DFT results

r²SCAN gives Ba2TiTaO6 (Fm-3m) a bulk modulus of 156 GPa.
r²SCAN+rVV10 gives ordered Ba<sub>6</sub>Ga<sub>1.5</sub>Al<sub>0.5</sub>TeO<sub>12</sub> (Amm2) a bulk modulus of 90 GPa.
r²SCAN gives Ge1 Ni3 Pt3 Si2 (P-62m) a bulk modulus of 219 GPa.
r²SCAN gives Cu2 O4 Po1 (I4<sub>1</sub>/a) a bulk modulus of 179 GPa.
r²SCAN gives Co1 Ho1 Si1 (Pnma) a bulk modulus of 102 GPa.
r²SCAN+U predicts that Ba1 F48 V15 (P-1) has a bulk modulus of 29 GPa.
r²SCAN+rVV10 gives NaTeOF<sub>5</sub> (sodium pentafluoroorthotellurate) (P-1) a bulk modulus of 18 GPa.
r²SCAN+rVV10 predicts that Mg1 Pb2 Se3 (Pnma) has a bulk modulus of 30 GPa.
r²SCAN gives In7 O12 Y1 (R3) a bulk modulus of 171 GPa.
r²SCAN+rVV10 gives ordered Bi<sub>2</sub>Te<sub>1.5</sub>Se<sub>1.5</sub> (R3m) a bulk modulus of 31 GPa.
r²SCAN+rVV10 gives Sr2Cd2As2S (R-3m) a bulk modulus of 55 GPa.
r²SCAN+rVV10 predicts that ordered Cs<sub>0.5</sub>Rb<sub>0.5</sub>ScO<sub>2</sub> (P4/nmm) has a bulk modulus of 60 GPa.